Computed values

* AlNiPdHf (F-43m): TPSS DOS within ~0.2 eV of E_F 0.653 states/eV per atom, average Fermi velocity 4.140 10⁵ m/s
* InAl3AsPSb2 (Cm): DFT-PBEsol incompressibility 60 GPa
* CaGe2Al2 (P4/nmm): DFT-PBEsol DOS within ~0.2 eV of E_F 0.339 states/eV per atom
* Cs2NaTaSe4 (I-42m): vdW-DF3-opt1 computed band gap E_g 1.99 eV
* Lu2C3N6 (C2/m): DFT-PBEsol formation energy per atom -0.83 eV atom⁻¹
* AlCsSi (P63/mmc): r2SCAN+D3(BJ) formation energy per atom -0.06 eV atom⁻¹
* B2CSe (I-42d): DFT-HSE06 cell volume per atom 9.7 Å³/atom
* SnCu2 (Fm-3m): DFT-r2SCAN (remark: without LO-TO splitting) highest optical phonon frequency at Γ 194 1/cm